DFT results

Formula & Symmetry & Case & Method & Remark & Residual resistivity ρ_↑ of the spin channel parallel to the initial magnetic moments [micro-ohm cm] & Residual resistivity ρ_↓ of the spin channel antiparallel to the initial magnetic moments [micro-ohm cm] \\
\hline
Ni5Al3 & Cmmm & randomly placed Ni atoms on Al sites, 6.2 per 100 lattice sites, or 17% of the Al sites, begun with parallel moments, atoms at rest, averaged over directions & r2SCAN + Kubo-Greenwood on PBEsol geometries & the extrapolation to zero broadening is over 20% unsure; this functional tends to overestimate metals' moments & 90 & 210 \\
Ni3Al & Pm-3m & randomly placed Al atoms on Ni sites, 5.8 per 100 lattice sites, or 8% of the Ni sites, begun with parallel moments, atoms at rest, averaged over directions & PBEsol + Kubo-Greenwood & the extrapolation to zero broadening is over 20% unsure; spin-orbit coupling, which is left out, would probably raise it; any ferromagnetism of this host is weak, and may not be real & 100 & 110 \\
CoSi$_{2}$ & No. 225 & antisite mixing between the sublattices, order parameter η = 0.74 (η = 1 ordered, η = 0 random), parallel initial spins, ions fixed at their sites, isotropic average over directions & PBEsol + Kubo-Greenwood & not checked against measurements; not fully relaxed & 270 & 360 \\
OsSi & No. 221 & antisite mixing between the sublattices, order parameter η = 0.75 (η = 1 ordered, η = 0 random), parallel initial spins, ions fixed at their sites, isotropic average over directions & LDA + Kubo-Greenwood on PBEsol geometries & not checked against measurements; the true value may be far higher, owing to localization; run without spin, though such a defect may be magnetic; spin-orbit coupling, which is left out, would probably raise it; the lattice partly rebuilt itself on relaxing; relaxed without spin & 570 & 570 \\
Si$_{3}$Ti$_{5}$ & No. 193 & randomly distributed Si vacancies, 17% Si-site defects, equivalent to 6.2 in every 100 lattice sites, spins initialized ferromagnetically, lattice vibrations neglected, direction-averaged & PBEsol + Kubo-Greenwood & may be somewhat high, as the method gives the perfect crystal a resistivity too; the host has few or slow carriers, so it may be off severalfold; relaxed without spin & 280 & 280 \\
AlRu & No. 221 & randomly distributed Ru_Al substitutional defects, 12% Al-site defects, equivalent to 6.1 in every 100 lattice sites, spins initialized ferromagnetically, lattice vibrations neglected, direction-averaged & r2SCAN + Kubo-Greenwood on PBEsol geometries & some moments ended antiparallel, which may not be the lowest order; this functional tends to overestimate metals' moments & 100 & 82 \\
SiTi & No. 62 & antisite mixing between the sublattices, order parameter η = 0.90 (η = 1 ordered, η = 0 random), parallel initial spins, ions fixed at their sites, isotropic average over directions & r2SCAN + Kubo-Greenwood on PBEsol geometries & not checked against measurements; may be somewhat high, as the method gives the perfect crystal a resistivity too; the host has few or slow carriers, so it may be off severalfold; this functional tends to overestimate metals' moments; relaxed without spin & 330 & 340 \\
SiY & No. 63 & randomly distributed Si vacancies, 12% Si-site defects, equivalent to 6.2 in every 100 lattice sites, spins initialized ferromagnetically, lattice vibrations neglected, direction-averaged & r2SCAN + Kubo-Greenwood on PBEsol geometries & this functional tends to overestimate metals' moments; relaxed without spin & 320 & 290 \\